Simulation summary

| Formula | Symmetry | Theory | Remark | me* [m_e] |
|---|---|---|---|---|
| TiLu₂MgO₆ | R-3, rhombohedral | HISS | doubtful | 2.17 |